Simulation summary

crystal  space group  case  method  remark  result
the reaction SiCl3F* → SiCl2F* + Cl* on Co/Si-terminated CoSi2(110)  -  -  r2SCAN+rVV10//rev-vdW-DF2  not checked against measurements  energy of reaction with all species adsorbed separately -1.02 eV
NbAl3  I4/mmm, no. 139  scandium atom occupying a niobium lattice site, chemical potentials bounded by the elemental phases or spontaneous vacancy formation, competing compounds not considered  RPBE on r2SCAN geometries  not checked against measurements  dissolution energy of Sc from bulk Sc (Nb-rich) 0.54 eV; dissolution energy of Sc from bulk Sc (Al-rich) -1.13 eV
α-cristobalite SiO2(101) with 4.9 single silanols per nm²  -  band of the Si-O stretch of O bonded to Hf and Si (mixed with the antisymmetric Hf-O stretch of O bonded to Hf and Si; the lower in wavenumber of 2 such; one mode per cell) at the reacting site after the step Hf-O-H* + SiMe3(NMe2) → Hf-O-SiMe3* + HNMe2 (earlier: HfCl4 binds at O-H and loses Cl as HCl, then H2O replaces the grafted group's Cl with OH, releasing HCl (three times)), 1.6 nm² cell  rev-vdW-DF2  not checked against measurements; another conformer than in r2SCAN+rVV10; the product may have lower forms  IR intensity per cell from the dynamic dipole normal to the surface 150 km/mol
anatase TiO2(001) without adsorbates  -  etch step *OH + *OH → *O + H2O(g) (H2O forming from OH and a neighbouring OH; once the site has reacted with 2 HF), simulation cell with a 1.28 nm² cross-section parallel to the surface  r2SCAN+rVV10  the reference surface relaxed to a lower form; the saddle covers only a later part of the step; the surface is metastable, as it has a lower form  Bader charge of the reacting H atom at the transition state 0.66 e
non-crystalline In-Zn oxide of metal composition In:Zn = 2:1  -  In atom (bonded to 6 O at 2.07 to 2.46 Å), defect-free quenched configuration #7  HSE06 on r2SCAN geometries  such values missed their lab check, which had only other elements; a learned potential made the glass; the sign means little, as η is near 1  ¹¹⁵In quadrupolar coupling constant C_Q -314 MHz
monoclinic HfO2  P21/c  Ba on Hf's site next to Ba on Hf's site, in its lowest form at each charge  r2SCAN meta-GGA  not checked against measurements  relaxation volume of the defect with charge -4, electron chemical potential at the VBM 23.8 Å3; ΔV_rel (q = -4, EF = EC) 20.3 Å3; biaxial strain coefficient of the formation energy ((001) plane, tensile strain positive) in charge state -4, Fermi energy at the valence-band maximum -809 meV/%; first derivative of the defect formation energy with respect to tensile strain, [100] uniaxial stress, q = -4, Fermi level pinned at the top of the valence band -241 meV/%
ordered In0.25Al0.75P  P-43m, no. 215  cerium atom occupying an aluminum lattice site, alloy with ordered site occupancies  DD-RSH-CAM  -  nearest-neighbour Ce–P distance, charge state 0 2.73 Å; off-centre displacement of the Ce atom at charge 0 0.08 Å
Al_4 cluster supported on a MoSe2 monolayer  -  lowest-energy geometry found, no chemical reaction with the support  DFT (PBEsol)  the same calculation in r2SCAN+rVV10 missed its lab check  binding energy per atom relative to isolated adatoms (positive = bound) 0.71 eV; energy per atom relative to the bulk metal 1.55 eV; binding energy per atom relative to free atoms (positive = bound) 2.26 eV; energy to split into supported clusters of 2 and 2 atoms 1.84 eV
(NH2 + H)/GaN(10-10) (one Ga-NH2 bond per top Ga, one N-H bond per top N)  -  surface N atom (bonded to 3 H and Ga; donating an H bond to Br, donating an H bond to N; 0.1 Å above the adsorbate-free surface's top heavy atom) beside reacted HBr (split into Br (with no bond to the surface) and H (on N)), at a coverage of 1.01/nm²  PBEsol ΔSCF on r2SCAN+rVV10 geometries  its lab check passed, but had no case like this; other products may be lower  N 1s core ionization energy (relative to the vacuum level of the surface with no adsorbate, calibrated using one experimental peak) 404.00 eV; nitrogen 1s core-electron binding energy shift (ΔCEBE) from the same level in the substrate 2.77 eV
amorphous Al2O3 on amorphous SiO2  -  O atom (bonded to 2 Si at 1.60 to 1.64 Å with an angle of 123°; 2.7 Å from the defect's centre; 2.3 Å into the amorphous SiO2 from the interface) at interstitial H (charge -1; 4.5 Å into the amorphous SiO2 from the interface) in a stack  r2SCAN ΔSCF on HSE06 geometries  atoms' shifts narrowly missed their lab check; one small model of the interface  O 1s chemical shift relative to the same atom in the absence of the defect -0.90 eV
antimony atom replacing sulfur in a free-standing 1T-ZrS2 monolayer  -  -  r2SCAN+rVV10  not checked against measurements  charge-neutral formation energy, solid Sb and α-S references 3.38 eV
interstitial hydrogen in amorphous indium gallium zinc oxide (In:Ga:Zn = 1:1:4)  -  simulation cell of 156 atoms, sample ID 5, Fermi level at the conduction band bottom, energies vs. ½H2  r2SCAN meta-GGA  a learned potential made the glass; the activation energy is too high, to judge by measurements  combined formation (lowest) and long-range migration energy, E_f + Eb, in the +1 charge state 0.10 eV
hydroxylated α-Al2O3(1-102), with 4.1 terminal OH and 4.1 bridging OH per nm²  -  ordered monolayer of the aminosilane C10H17NSi (O-H* + R-SiMe2(NMe2) → O-SiMe2R* + HNMe2, R = phenyl)  BEEF-vdW on rev-vdW-DF2 geometries  not checked against measurements; a small difference, which magnifies errors  differential reaction energy per molecule from 2.05 to 2.74 molecules/nm² (negative = favorable) -0.6 eV
c-Si  -  platinum substitutional complexed with an indium substitutional, charge 0, spin 1/2, about Cs symmetry, nucleus: Si with 1 Pt at 2.32 Å and 3 Si at 2.34 to 2.39 Å, 4.02 Å from the atom with the most spin, mean of 2 alike  DD-PBE0 on HSE06 geometries  -  Voronoi spin population of the atom 0.064 electrons
the gas-phase dissociative electron attachment e⁻ + BMe2(acac) → BMe(acac) + CH3⁻  -  acac: acetylacetonato  PBE0-D3(BJ)//ωB97X-D3(BJ)  not checked against measurements  0 K thermochemical limit for the reaction 2.24 eV
gaseous nPrOH  -  name: 1-propanol  G0W0@ωB97X-D3(BJ)//ωB97X-D3(BJ)  not checked against measurements  ionization energy of occupied level 10, counted from the highest, degenerate levels grouped 22.3 eV; ionization energy of occupied level 11, counted from the highest, degenerate levels grouped 25.0 eV; ionization energy of occupied level 12, counted from the highest, degenerate levels grouped 31.8 eV
Ti2AlN  P63/mmc  MAX-phase structure, in tension along [10-10], other stresses relaxed  r2SCAN meta-GGA  -  initial modulus of elasticity 304 GPa
monoclinic ZrO2  -  nitrogen atom occupying an oxygen lattice site complexed with a chlorine atom occupying an oxygen lattice site, charge -1, spin 1/2, on the O site with 4 Zr at a mean 2.21 Å and the O site with 3 Zr at a mean 2.09 Å, about C1 symmetry, nucleus: Zr with 6 O at 2.10 to 2.28 Å and 1 Cl at 2.42 Å, with the most spin  DD-PBE0 on HSE06 geometries  hardly checked against measurements for such a metal; much of the isotropic part may be the PAW potential's error; the isotropic part is numerically unsure by about 3 MHz; the orbital term is left out, and may be large; the isotropic part lacks core polarization  ⁹¹Zr isotropic hyperfine coupling constant 64.1 MHz
amorphous In-Zn oxide (In:Zn = 1:3)  -  O atom (bonded to 4 Zn; 3.04 Å from the defect) at interstitial H (charge -1; as H on metal; nearest metals Zn at 1.6 Å, Zn at 1.9 Å, In at 2.2 Å, Zn at 3.0 Å and Zn at 3.1 Å)  r2SCAN meta-GGA  such values missed their lab check; a learned potential made the glass; usually not the lowest form at this charge  ¹⁷O quadrupolar coupling constant C_Q 2.27 MHz; ηQ 0.35
amorphous In-Ga-Zn oxide (In:Ga:Zn = 1:3:6)  -  Zn atom (bonded to 4 O; 2.86 Å from the defect) at an O vacancy (charge 0; the missing O was bonded to 1 Ga and 2 Zn; nearest metals Zn at 1.3 Å, Ga at 1.6 Å, Ga at 2.8 Å, Zn at 2.9 Å and Zn at 3.4 Å)  r2SCAN meta-GGA  not checked against measurements; a learned potential made the glass; with the core hole its sign may differ  initial-state Zn 1s core-level binding energy shift relative to the Zn average in the defect-free film 0.24 eV; Zn 1s binding energy shift without final-state effects, relative to the same atom in the absence of the defect 0.30 eV
Al(CH3)2Cp adsorbed on Al-terminated Ni2Al3(10-11)  -  -  r2SCAN+rVV10//rev-vdW-DF2  the same calculation in rev-vdW-DF2 missed its lab check on binding energies; an adsorbate's ring lies on the surface, and has nearly left its metal  harmonic-oscillator adsorption free energy at 10 Pa, 200 °C -0.40 eV; harmonic-oscillator adsorption free energy at 10 Pa, 300 °C -0.07 eV; harmonic-oscillator adsorption free energy at 10 Pa, 400 °C 0.26 eV
F-exchanged β-Si3N4(0001) (6.0 NH2 and 6.0 NH per nm², 6.0 NH2→F exchanges per nm²)  -  one impact of a neutral 25 eV Ar atom, incidence along the surface normal, impact parameter 0.14 Å with respect to H at height 0.7 Å and 0.53 Å with respect to N at depth 0.2 Å, surface temperature 0 K, depth counted downward from the top host atom  r2SCAN molecular dynamics  the total energy wasn't well conserved; one trajectory, not a mean  kinetic energy (KE) of the substrate atoms at a simulation time of 226.1 fs 4.94 eV; kinetic energy (KE) of the substrate atoms at a simulation time of 266.8 fs 5.42 eV
thermal ALD of Mo on Mo(111) using MoCl5 and B2H6  -  doses: 10 Pa for 2 s then 100 Pa for 10 s, with 5 s purges  a mean-field microkinetic model on optB88-vdW//rev-vdW-DF2 (worse than guessing on published processes)  this model missed its lab check; saturation is unsure, as dense layers rebuild the surface; etching; that may be false, as this functional puts deposition too far uphill  net Mo GPC at 200 °C -0.96 atoms/nm²; net Mo GPC at 300 °C -0.90 atoms/nm²; net Mo GPC at 400 °C -1.2 atoms/nm²
reaction Al(CH3CH(CH2)CH3)2(hfac)* → Al(CH3CH(CH2)CH3)(hfac)* + CH3CH(CH2)CH3* on Al/Cu-terminated θ-CuAl2(101)  -  hfac: hexafluoroacetylacetonate  r2SCAN+rVV10//rev-vdW-DF2  this method puts whole depositions too far uphill; the surface itself rearranges  energy of reaction with all species adsorbed separately -0.63 eV
isolated Mn atom on a WSe2 monolayer under 3% in-plane biaxial tensile strain  -  -  rev-vdW-DF2  the same calculation in r2SCAN+rVV10 missed its lab check on metal adatoms; a closer site of lower spin may have been missed  Ead, free-atom reference (negative for exothermic adsorption) -0.537 eV
monoclinic Ga2O3  -  nitrogen atom occupying an oxygen lattice site complexed with a lithium atom occupying a gallium lattice site, charge 0, spin 1/2, on the O site with 3 Ga at a mean 1.91 Å and the Ga site with 6 O at a mean 2.00 Å, about C1 symmetry, nucleus: O with 3 Ga at 1.83 to 1.99 Å, 2.63 Å from the atom with the most spin  PBEsol on HSE06 geometries  -  ¹⁷O A_iso -6.39 MHz; anisotropic part b of the ¹⁷O hyperfine interaction (A∥ = a_iso + 2b) -4.62 MHz; nuclear quadrupole coupling constant of ¹⁷O 5.06 MHz; Voronoi spin population of the atom 0.027 electrons
an Al vacancy near the interface of Al2O3 on Al0.25Ga0.75N(0001)  -  4.1 Å into the Al0.25Ga0.75N from interface 2, the N face, (000-1), of Al0.25Ga0.75N against Al2O3, at a site bonded to 4 N  HSE06 hybrid DFT  one site in one model; the defect moves or rebonds away from this site; this method missed its lab check  isotropic N-14 hyperfine coupling constant of the atom with the largest spin density, charge state +2 55.2 MHz
ScAl  Pm-3m  Be migration by the vacancy mechanism, on Al's site, paired with a vacancy of Al, rich limits set by the pure elements or spontaneous vacancies, ignoring other compounds  optB86b-vdW on r2SCAN geometries  the same calculation in r2SCAN missed its lab check; the whole cell distorts, so it may depend on the cell's size; an upper bound; diffusion in real samples may be far faster  Q with thermal equilibrium vacancies (Sc-rich limit) 3.03 eV; Q with thermal equilibrium vacancies (Al-rich limit) 3.99 eV
HI* → H* + I* on F-precovered Ir(111) (13.6 F/nm²)  -  1.03 nm² of surface per periodic cell  harmonic transition-state theory on optB88-vdW//rev-vdW-DF2  the same calculation in rev-vdW-DF2 missed its lab check on clean surfaces' barriers; an adsorbed state may be short-lived  log10(k1/s⁻¹), forward step, T = 200 °C 10.2; log10(k1/s⁻¹), forward step, T = 300 °C 10.7; log10(k1/s⁻¹), forward step, T = 400 °C 11.0
(100)-oriented orthorhombic Hf0.5Zr0.5O2 on amorphous SiO2  -  O vacancy (charge +2; 3.0 Å into the orthorhombic Hf0.5Zr0.5O2 from the interface; nearest its centre are O at 2.2 Å, O at 2.2 Å and Hf at 2.3 Å) in a stack  PBEsol on HSE06 geometries  atoms' shifts narrowly missed their lab check; one small model of the interface; the alloy is an ordered stand-in  change in initial-state Zr 3d binding energy caused by the defect at one atom 2.6 Å from its centre 0.35 eV; change in initial-state Hf 4f binding energy caused by the defect at one atom 2.7 Å from its centre 0.24 eV; initial-state ΔBE(O 1s) due to the defect (single atom, 3rd highest ΔBE of 3 site types 2.7 Å from defect center) 0.28 eV; initial-state contribution to the defect-induced O 1s binding-energy shift ΔEB of an individual atom 2.7 Å from the defect center (algebraically 2nd highest of 3 distinct shifts at that distance) 0.35 eV; initial-state ΔBE(O 1s) due to the defect (single atom, highest ΔBE of 3 site types 2.7 Å from defect center) 0.47 eV; change in initial-state O 1s binding energy caused by the defect at one atom 2.9 Å from its centre 0.31 eV
surface reaction CH3C(O)O(ads) + O(ads) → CH2C(O)O(ads) + OH(ads) on Rh(100)  -  -  rev-vdW-DF2  not checked against measurements  energy of reaction with all species adsorbed separately -0.04 eV
ordered Mg0.5Zn0.5O  Pmc2_1, no. 26  boron atom occupying an oxygen lattice site, ordered alloy, 2a site coordinated by 2 Mg and 2 Zn at an average distance of 1.98 Å  r2SCAN meta-GGA  -  nearest-neighbour B–O distance, charge state +1 1.37 Å; off-centre displacement of the B atom at charge +1 2.41 Å